{"formula": "CuMnPt2O6", "sg": "Cmmm", "xc": "r2SCAN+U", "calculated minimum direct band gap [eV]": 0.59}
{"formula": "Nb3I8 (triniobium octaiodide)", "sg": "#156", "xc": "DFT-HSE06", "calculated minimum direct band gap [eV]": 0.98}
{"formula": "WMoTe4", "sg": "P-6m2", "xc": "DFT-HSE06", "calculated minimum direct band gap [eV]": 1.27}
{"formula": "CuTlO", "sg": "#11", "xc": "r2SCAN+U", "calculated minimum direct band gap [eV]": 1.30}